Calculations on Au4Al in I4/m, tetragonal with DFT (r2SCAN) yield an elastic constant (C16) of 17.1 GPa.
With r2SCAN+rVV10, we obtain for C15H22AlNO in P-1 an elastic constant (C44) of 4.5 GPa, an elastic constant (C55) of 2.4 GPa, an elastic constant (C66) of 4.0 GPa, an elastic constant (C14) of 1.4 GPa, an elastic constant (C15) of 0.4 GPa and an elastic constant (C16) of -1.0 GPa.
Calculations on Pr2CoPtO6 in P2_1/c, monoclinic with r2SCAN+U yield an elastic constant (C44) of 79.4 GPa, an elastic constant (C55) of 55.4 GPa, an elastic constant (C66) of 62.5 GPa, an elastic constant (C15) of -8.7 GPa, an elastic constant (C25) of -3.9 GPa and an elastic constant (C35) of 9.6 GPa.
With DFT (r2SCAN), we obtain for Nb4RhPt3 in C2/m, monoclinic an elastic constant (C11) of 444 GPa, an elastic constant (C12) of 177 GPa, an elastic constant (C13) of 138 GPa, an elastic constant (C22) of 329 GPa, an elastic constant (C23) of 223 GPa and an elastic constant (C33) of 374 GPa.
Calculations on C14H30N2O14 in P-1, triclinic with r2SCAN+rVV10 yield an elastic constant (C44) of 5.6 GPa, an elastic constant (C55) of 8.9 GPa, an elastic constant (C66) of 4.6 GPa, an elastic constant (C14) of 6.4 GPa, an elastic constant (C15) of 1.4 GPa and an elastic constant (C16) of 5.4 GPa.
Calculations on Sr3Pt2P4 in C2/m, monoclinic with DFT (r2SCAN) yield an elastic constant (C44) of 44.7 GPa, an elastic constant (C55) of 60.2 GPa, an elastic constant (C66) of 42.6 GPa, an elastic constant (C15) of -12.5 GPa, an elastic constant (C25) of -13.6 GPa and an elastic constant (C35) of -21.2 GPa.
Calculations on Zr2S3 in R-3, rhombohedral with DFT (r2SCAN) yield an elastic constant (C11) of 140 GPa, an elastic constant (C12) of 39.6 GPa, an elastic constant (C13) of 56.9 GPa, an elastic constant (C33) of 134 GPa, an elastic constant (C44) of 57.4 GPa and an elastic constant (C14) of -1.1 GPa.
With DFT (r2SCAN), we obtain for Sc4Ag2ZnGa in R-3m, rhombohedral an elastic constant (C11) of 151 GPa, an elastic constant (C12) of 62.2 GPa, an elastic constant (C13) of 48.6 GPa, an elastic constant (C33) of 161 GPa, an elastic constant (C44) of 31.2 GPa and an elastic constant (C14) of -19.4 GPa.
With DFT (r2SCAN), we obtain for Mg2HfTi in R3m an elastic constant (C11) of 138 GPa, an elastic constant (C12) of 52.0 GPa, an elastic constant (C13) of 19.9 GPa, an elastic constant (C33) of 149 GPa, an elastic constant (C44) of 34.3 GPa and an elastic constant (C14) of -13.5 GPa.
Calculations on CrB-type SrSi in Cmcm with DFT (r2SCAN) yield an elastic constant (C11) of 90.8 GPa, an elastic constant (C12) of 29.0 GPa, an elastic constant (C13) of 27.0 GPa, an elastic constant (C22) of 77.8 GPa, an elastic constant (C23) of 21.7 GPa and an elastic constant (C33) of 100 GPa.
Calculations on Cu2CdSnTe3Se in Cm, monoclinic with r2SCAN+rVV10 yield an elastic constant (C11) of 87.4 GPa, an elastic constant (C12) of 28.7 GPa, an elastic constant (C13) of 46.2 GPa, an elastic constant (C22) of 88.3 GPa, an elastic constant (C23) of 45.5 GPa and an elastic constant (C33) of 71.6 GPa.
Calculations on BaCoN3 in C2/m with DFT (r2SCAN) yield an elastic constant (C11) of 79.1 GPa, an elastic constant (C12) of 27.3 GPa, an elastic constant (C13) of 25.3 GPa, an elastic constant (C22) of 48.0 GPa, an elastic constant (C23) of 35.4 GPa and an elastic constant (C33) of 102 GPa.
With r2SCAN+rVV10, we obtain for Ag2MgGeTe4 in I-42m, tetragonal an elastic constant (C11) of 55.9 GPa, an elastic constant (C12) of 40.4 GPa, an elastic constant (C13) of 39.2 GPa, an elastic constant (C33) of 55.1 GPa, an elastic constant (C44) of 17.8 GPa and an elastic constant (C66) of 18.8 GPa.
Calculations on V6AuAl5 in Immm, orthorhombic with DFT (r2SCAN) yield an elastic constant (C11) of 222 GPa, an elastic constant (C12) of 55.1 GPa, an elastic constant (C13) of 85.6 GPa, an elastic constant (C22) of 232 GPa, an elastic constant (C23) of 104 GPa and an elastic constant (C33) of 187 GPa.
With DFT (r2SCAN), we obtain for Sc2GaAl3 in Pmm2, orthorhombic an elastic constant (C11) of 138 GPa, an elastic constant (C12) of 49.6 GPa, an elastic constant (C13) of 47.7 GPa, an elastic constant (C22) of 196 GPa, an elastic constant (C23) of 52.7 GPa and an elastic constant (C33) of 196 GPa.
Calculations on LaBiAl2O6 in Imm2, orthorhombic with DFT (r2SCAN) yield an elastic constant (C11) of 353 GPa, an elastic constant (C12) of 114 GPa, an elastic constant (C13) of 43.8 GPa, an elastic constant (C22) of 307 GPa, an elastic constant (C23) of 116 GPa and an elastic constant (C33) of 297 GPa.